diamond cubic Si (space group Fd-3m), I_Si defect, q = +1 | HSE06 (remark: rough, as its electronic state depends on the k-points) | on-site force constant of I along the softest direction 3.4 eV/Å² | middle eigenvalue of the on-site force-constant matrix of I 3.4 eV/Å² | on-site force constant of I along the stiffest direction 4.2 eV/Å²
gas-phase dissociative ionization e⁻ + InPhCl2 → InCl2⁺ + Ph + 2 e⁻ | PBE0-D3(BJ)//ωB97X-D3(BJ) (remark: not checked against measurements) | E_th (thermochemical, 0 K) 11.11 eV
amorphous In-Ga-Zn oxide (In:Ga:Zn = 4:2:3), O atom (of a hydroxyl; neighbours Zn at 1.89 Å (which has 4 O), Zn at 1.93 Å (4 O); H at 0.977 Å; 0.98 Å from the defect) at interstitial H (charge +1; as a hydroxyl; nearest metals Zn at 2.4 Å, Zn at 2.5 Å, Zn at 2.6 Å, In at 2.8 Å and In at 3.6 Å) | r²SCAN with half a core hole (remark: such values missed their lab check; a learned potential made the glass; includes a lasting rearrangement of the glass) | oxygen K-edge absorption threshold shift ΔE relative to the same atom in the absence of the defect 2.36 eV | O K-edge XANES centroid shift (same atom, with defect minus without) 1.58 eV
amorphous In-Ga-Zn oxide (In:Ga:Zn = 2:3:1), O atom (of those within 4 Å) whose 1s level changes most at an O vacancy holding one H (charge +1) | r2SCAN (remark: such values missed their lab check; a learned potential made the glass; some sites include a lasting rearrangement of the glass) | average absolute ¹⁷O quadrupole coupling constant C_Q for 6 sites 5.37 MHz | ¹⁷O C_Q magnitude (min of 6 sites) 4.77 MHz | 6-site maximum of the magnitude of C_Q = eQV_zz/h for O-17 5.87 MHz | variability (1 SD) in the magnitude of the ¹⁷O QCC (C_Q) across 6 sites 0.38 MHz
the gas-phase dissociative ionization e⁻ + MeN=CH2 → CH2NCH2 + H⁺ + 2 e⁻, parent molecule: N-methylmethanimine | PBE0-D3(BJ)//ωB97X-D3(BJ) | E_th (thermochemical, 0 K) 17.17 eV
bare Ru(0001), (ethylcyclopentadienyl)(pyrrolyl)ruthenium adsorbed on a full inhibitor layer of aniline (bound by aniline → C6H6N* + ½ H2; 1.9 per nm²), 1.57 nm² cell | r²SCAN+rVV10 (remark: not checked against measurements; the inhibitors move aside, over an unknown barrier) | energy change on adsorption of the intact molecule (negative if bound) -1.78 eV
otherwise Cl-covered Si(001)-2×1 with rebonded SB steps, reaction Cl* + H* → HCl(g) (recombinative desorption) at two neighbouring rebonded atoms at a step's foot (Si-Cl and Ge-H), 4.73 nm² cell | HSE06-D3(BJ)//r²SCAN+rVV10 with a CCSD(T) cluster correction (remark: r2SCAN+rVV10 missed its lab check on barriers; the saddle may be that of another motion) | activation energy 2.47 eV | reverse barrier from the adsorbed products 0.06 eV
amorphous SiO2 on rutile SnO2(101), Sn atom (bonded to 5 O at 1.97 to 2.12 Å; 1.3 Å into the rutile SnO2 from the interface) in a stack | r²SCAN ΔSCF on HSE06 geometries (remark: atoms' shifts narrowly missed their lab check; one small model of the interface) | core-level Sn 3d binding-energy shift (relative to the mean line inside the rutile SnO2) 0.86 eV